Calculated properties

vdW-DF-C09 run on Ba2SrHf3O9 in No. 65 finished: formation energy from the elements = -3.71 eV/atom
r2SCAN meta-GGA run on Mg4NiPtS8 in No. 12, uniaxial strain ∥ [100]: +1.6% (remark: doubtful: the average over energy may be far from the value at the Fermi level itself, and can even change the other way) finished: density of electronic states g(E) within roughly 0.4 eV on either side of the Fermi level = 0.315 states/eV per atom
HSE06 hybrid DFT run on Zn4SiGe3O12 in Cm, +1% biaxial strain in the (010) plane finished: distance from zinc to the furthest atom in its first coordination sphere = 1.981 Å, lattice strain perpendicular to the (010) planes = -0.164 %
HSE06 hybrid DFT run on Cr4FeIr4 in Imm2 (remark: doubtful: the cells may differ in a second way, such as a distortion that only some of them made, so their differences needn't come from the stated change) finished: density of electronic states g(E) within roughly 0.2 eV on either side of the Fermi level = 0.622 states/eV per atom
r2SCAN meta-GGA run on Mg5SSe4 in No. 71 finished: theoretical energy band gap = 2.47 eV
DFT (PBEsol) run on As3Se2S2 in No. 12 finished: density of electronic states g(E) within roughly 0.2 eV on either side of the Fermi level = 0.266 states/eV per atom
r2SCAN meta-GGA run on SrCa3Ni4 in No. 156 finished: V/N = 25.7 A^3/atom
G0W0+BSE run on BaSnF6 (barium hexafluorostannate) in No. 225, +0.8% biaxial strain parallel to (111) finished: lowest direct exciton binding energy = 3.342 eV, photon energy of the first optically allowed exciton resonance = 7.855 eV, index of refraction at 589 nm (excitons included) = 1.354
HSE06 hybrid DFT run on Ga3Al3Sb2PAs3 in No. 8, uniaxial strain ∥ [100]: +1.5% finished: lattice parameter a = 7.198 Å, cell length b = 12.24 Å, unit-cell edge length c = 7.101 Å, crystal density = 4.460 g/cm3, mean NN distance = 2.461 Å, minimum distance from P to its nearest neighbors = 2.365 Å
PET-OMat-S (machine-learned potential) run on Na2CeN2 in P-3m1 finished: elastic tensor component C44 = 40.48 GPa, ν_VRH = 0.209, polycrystalline longitudinal sound velocity = 4.754 km s⁻¹, transverse acoustic velocity v_T in polycrystalline form = 2.884 km s⁻¹, Debye temperature (elastic) = 377.4 K
DFT (PBEsol) run on Co4NiAl5 in No. 123 finished: formation energy from the elements = -0.62 eV/atom
HSE12 run on MnFe3PtNi in No. 25 finished: net spin moment = 2.37 μB per atom
SG4 run on CuMgAlSe3 in No. 8 finished: Hill-averaged shear modulus G_H = 19.73 GPa, Young's modulus (Voigt–Reuss–Hill average) = 53.57 GPa, ν_VRH = 0.358, polycrystalline longitudinal sound velocity = 4.564 km s⁻¹, transverse acoustic velocity v_T in polycrystalline form = 2.148 km s⁻¹
r2SCAN meta-GGA run on MgZn2HgSe4 in No. 82 finished: electron band mass = 0.12 m_e
DFT (PBEsol) run on Pd5AgP in P4/mmm finished: formation energy from the elements = -0.31 eV/atom
MACE-MPA-0 (machine-learned potential) run on KNaSe in P4/nmm finished: elastic tensor component C44 = 10.03 GPa, ν_VRH = 0.269, polycrystalline longitudinal sound velocity = 3.643 km s⁻¹, transverse acoustic velocity v_T in polycrystalline form = 2.047 km s⁻¹, Debye temperature (elastic) = 219.4 K
HSE06+D3 run on C18H22Al2O4Se2 in No. 2, 4 GPa finished: theoretical minimum direct energy gap = 4.547 eV
r2SCAN+D3(BJ) run on AlB3N2As2 in Pmm2 finished: V/N = 14.3 A^3/atom
r2SCAN meta-GGA run on TiGeO4 in No. 65, keeping the SnGeO4 lattice finished: mean NN distance = 1.959 Å, ⟨d⟩ from the Ti site to its 6 NNs = 2.003 Å
HSE06+D3 run on monoclinic benzene (C6H6) in P21/c, at 1 GPa finished: theoretical energy band gap = 5.21 eV
rev-vdW-DF2 run on ZnAl4P4S in No. 160 (remark: doubtful: it includes the strain energy of another functional's geometry) finished: formation energy from the elements = -0.71 eV/atom
PET-OMat-S (machine-learned potential) run on CrPt6P in No. 123 finished: V/N = 15.1 A^3/atom
Hartree-Fock run on CsHF2 (cesium bifluoride) in No. 194 finished: V/N = 25.4 A^3/atom
PET-OMat-S (machine-learned potential) run on Pb4S3Te in No. 12 finished: V/N = 29.0 A^3/atom